First-principles data

When an O atom (bonded to 2 In, 1 Ga and 1 Zn; 2.68 Å from the defect) at an O vacancy holding two H (charge +2; as one H on metal and a hydroxyl; the missing O was bonded to 2 In and 2 Zn; nearest metals In at 1.9 Å, In at 2.1 Å, Zn at 2.4 Å, Zn at 3.1 Å and Ga at 3.6 Å) in low-density a-InGaZnO4 model with ρ = 5.53 g·cm⁻³ is calculated with DFT (r2SCAN) (remark: such values missed their lab check; a learned potential made the glass), the ¹⁷O quadrupolar coupling constant C_Q is -3.01 MHz and the η (EFG) is 0.63.